| Formula | Functional | Remark | Result |
|---|---|---|---|
| pseudomorphic Fe overlayer on fcc Co(110) | rev-vdW-DF2 | the same calculation in r2SCAN+rVV10 missed its lab check on wetting | film growth energy per atom for ML 1 with unstrained bulk metal as the reference (negative sign = wetting) 0.00 eV; energy per atom to add ML 2, referenced to strain-free bulk metal 0.18 eV; energy per atom to add ML 3, referenced to strain-free bulk metal 0.11 eV; first-monolayer wetting energy per unit area relative to the bulk metal (negative = wetting) 0.00 J m⁻²; monolayer binding energy per adatom, relative to atoms in vacuum, for the first ML (> 0 if bound) 5.03 eV; energy per atom to bury the first monolayer beneath the top substrate layer 0.08 eV |
| epitaxial Os strained to the in-plane lattice of Cu(110) | r2SCAN+rVV10 | this method missed its lab check on wetting; a stack has a lower form in a 2×2 cell | film growth energy per atom for ML 1 with unstrained bulk metal as the reference (negative sign = wetting) 2.09 eV; energy per atom to add ML 2, referenced to strain-free bulk metal -0.09 eV; first-monolayer wetting energy per unit area relative to the bulk metal (negative = wetting) 3.74 J m⁻²; monolayer binding energy per adatom, relative to atoms in vacuum, for the first ML (> 0 if bound) 6.47 eV; energy per atom to bury the first monolayer beneath the top substrate layer -0.86 eV |
| epitaxial Pd strained to the in-plane lattice of Ir(110) | rev-vdW-DF2 | the same calculation in r2SCAN+rVV10 missed its lab check on wetting | film growth energy per atom for ML 1 with unstrained bulk metal as the reference (negative sign = wetting) -0.63 eV; energy per atom to add ML 2, referenced to strain-free bulk metal -0.16 eV; energy per atom to add ML 3, referenced to strain-free bulk metal 0.08 eV; first-monolayer wetting energy per unit area relative to the bulk metal (negative = wetting) -0.95 J m⁻²; monolayer binding energy per adatom, relative to atoms in vacuum, for the first ML (> 0 if bound) 4.65 eV; energy per atom to bury the first monolayer beneath the top substrate layer 1.05 eV |
| pseudomorphic Al on Au(111) | r2SCAN+rVV10 | this method missed its lab check on wetting | film growth energy per atom for ML 1 with unstrained bulk metal as the reference (negative sign = wetting) -0.29 eV; energy per atom to add ML 2, referenced to strain-free bulk metal -0.09 eV; energy per atom to add ML 3, referenced to strain-free bulk metal 0.05 eV; first-monolayer wetting energy per unit area relative to the bulk metal (negative = wetting) -0.65 J m⁻²; monolayer binding energy per adatom, relative to atoms in vacuum, for the first ML (> 0 if bound) 4.03 eV; energy per atom to bury the first monolayer beneath the top substrate layer -0.26 eV |
| tungsten film strained to the in-plane lattice constant of bare MgO(100) | r2SCAN+rVV10 | this method missed its lab check on wetting | film growth energy per atom for ML 1 with unstrained bulk metal as the reference (negative sign = wetting) 3.71 eV; energy per atom to add ML 2, referenced to strain-free bulk metal 0.09 eV; energy per atom to add ML 3, referenced to strain-free bulk metal 0.60 eV; first-monolayer wetting energy per unit area relative to the bulk metal (negative = wetting) 6.76 J m⁻²; monolayer binding energy per adatom, relative to atoms in vacuum, for the first ML (> 0 if bound) 4.64 eV |
| pseudomorphic Zn on bare TiN(111), ending in Ti | r2SCAN+rVV10 | this method missed its lab check on wetting; the slab's magnetism may be an artefact | film growth energy per atom for ML 1 with unstrained bulk metal as the reference (negative sign = wetting) -0.68 eV; energy per atom to add ML 2, referenced to strain-free bulk metal 0.02 eV; energy per atom to add ML 3, referenced to strain-free bulk metal 0.03 eV; first-monolayer wetting energy per unit area relative to the bulk metal (negative = wetting) -1.42 J m⁻²; monolayer binding energy per adatom, relative to atoms in vacuum, for the first ML (> 0 if bound) 2.37 eV |
| epitaxial W strained to the in-plane lattice of Ag(100) | RPBE | the same calculation in r2SCAN+rVV10 missed its lab check on wetting | film growth energy per atom for ML 1 with unstrained bulk metal as the reference (negative sign = wetting) 2.94 eV; energy per atom to add ML 2, referenced to strain-free bulk metal -0.20 eV; first-monolayer wetting energy per unit area relative to the bulk metal (negative = wetting) 5.31 J m⁻²; monolayer binding energy per adatom, relative to atoms in vacuum, for the first ML (> 0 if bound) 4.72 eV; energy per atom to bury the first monolayer beneath the top substrate layer -0.97 eV |
| epitaxial Pb strained to the in-plane lattice of Nb(100) | r2SCAN+rVV10 | this method missed its lab check on wetting | film growth energy per atom for ML 1 with unstrained bulk metal as the reference (negative sign = wetting) -1.13 eV; energy per atom to add ML 2, referenced to strain-free bulk metal -0.03 eV; energy per atom to add ML 3, referenced to strain-free bulk metal 0.09 eV; first-monolayer wetting energy per unit area relative to the bulk metal (negative = wetting) -1.68 J m⁻²; monolayer binding energy per adatom, relative to atoms in vacuum, for the first ML (> 0 if bound) 4.24 eV; energy per atom to bury the first monolayer beneath the top substrate layer 2.39 eV |